DFT results

Nb2VCN2 in I4/mmm, no. 139, neutral niobium antisite on the vanadium site, 30-atom host supercell, chemical potentials taken from the elemental phases by PET-OMat-S (machine-learned potential) → defect formation energy -0.10 eV
CoV2O6 in C2/m, no. 12, neutral vacant vanadium site, 27-atom host supercell, chemical potentials taken from the elemental phases by PBE (remark: doubtful: it includes the strain energy of another functional's geometry) → defect formation energy 9.03 eV
SnGe7Si4 in P3m1, neutral Ge vacancy (site 2 of 7), 36-atom cell, from the pure elements by LDA (remark: doubtful: it includes the strain energy of another functional's geometry) → defect formation energy 1.40 eV
RuPdSi4 in R-3m, no. 166, neutral vacant ruthenium site, 24-atom host supercell, chemical potentials taken from the elemental phases by PBEsol → defect formation energy 2.30 eV
Zr3CN2 in P-3m1, no. 164, neutral interstitial nitrogen, 24-atom host supercell, chemical potentials taken from the elemental phases by PBEsol → defect formation energy 2.31 eV
AgCu7O4 in R-3m, no. 166, neutral vacant copper site (site 3 of 3), 24-atom host supercell, chemical potentials taken from the elemental phases by PET-OMat-S (machine-learned potential) → defect formation energy 0.50 eV
ordered WS1.75Te0.25 in P3m1, no. 156, neutral vacant tungsten site (site 3 of 4), 36-atom host supercell, chemical potentials taken from the elemental phases by optB88-vdW (remark: doubtful: it includes the strain energy of another functional's geometry) → defect formation energy 5.64 eV
stannite Cu2CdGeSe4 in I-42m, neutral Ge-on-Cu antisite, 32-atom cell, from the pure elements by MACE-MPA-0 (machine-learned potential) → defect formation energy 1.22 eV
clausthalite (PbSe), neutral lead antisite on the selenium site, selenium-rich, 32 atoms/cell by PET-OMat-S (machine-learned potential) → defect formation energy 3.73 eV
byströmite (MgSb2O6), neutral antimony antisite on the magnesium site, 36-atom host supercell, chemical potentials taken from the elemental phases by LDA (remark: doubtful: it includes the strain energy of another functional's geometry) → defect formation energy 5.94 eV
TaSiC2 in P63mc, no. 186, neutral tantalum antisite on the silicon site, 32-atom host supercell, chemical potentials taken from the elemental phases by PBE (remark: doubtful: it includes the strain energy of another functional's geometry) → defect formation energy 0.42 eV
Hf2CSn MAX phase, neutral tin antisite on the hafnium site, 32-atom host supercell, chemical potentials taken from the elemental phases by PBEsol → defect formation energy 4.38 eV
ordered In0.2Al0.8 in I4/mmm, no. 139, neutral boron interstitial, indium-rich, 25 atoms/cell by LDA (remark: doubtful: it includes the strain energy of another functional's geometry) → defect formation energy 0.90 eV
In4Sb3As in P-43m, neutral As vacancy, 32-atom cell, from the pure elements by PBE → defect formation energy 2.24 eV
TiSnO4 in Pmn21, no. 31, neutral vacant tin site, 24-atom host supercell, chemical potentials taken from the elemental phases by PBEsol → defect formation energy 11.48 eV
CuZnS2 in P-4m2, no. 115, neutral vacant sulfur site, 32-atom host supercell, chemical potentials taken from the elemental phases by PBEsol → defect formation energy 1.33 eV
WMoS2Se2 in P-6m2, neutral W vacancy, 24-atom cell, from the pure elements by LDA (remark: doubtful: it includes the strain energy of another functional's geometry) → defect formation energy 6.50 eV
WMoN2 in P3m1, neutral N vacancy (site 2 of 4), 32-atom cell, from the pure elements by PBE → defect formation energy 1.10 eV
W2MoN3 in P-6m2, no. 187, neutral vacant nitrogen site (next to 6 W), 24-atom host supercell, chemical potentials taken from the elemental phases by PBEsol → defect formation energy 0.56 eV
β′-MoO3, neutral vacant molybdenum site (site 1 of 2), molybdenum-rich, 32 atoms/cell by PET-MAD-S 1.6 (machine-learned potential) → defect formation energy 11.28 eV
β-Ge3N4 in P63/m, no. 176, neutral copper interstitial, nitrogen-rich, 28 atoms/cell by SevenNet-0 (machine-learned potential) → defect formation energy 2.26 eV
C15 HfZn2 in Fd-3m, neutral O interstitial, 24-atom cell, Zn-rich by MACE-MPA-0 (machine-learned potential) → defect formation energy -3.09 eV
CaAlAs in P3m1, no. 156, neutral vacant arsenic site, 27-atom host supercell, chemical potentials taken from the elemental phases by PBEsol → defect formation energy 2.30 eV
ordered MgSe0.5Te0.5 in Pmn21, no. 31, neutral selenium antisite on the tellurium site, 32-atom host supercell, chemical potentials taken from the elemental phases by PBEsol → defect formation energy -0.80 eV